Simulation summary

Formula  Symmetry  System  Functional  Calculated band gap [eV]
TiNbGe2 (010)  Cmmm, No. 65  7.0 Å thin film  r2SCAN  0.00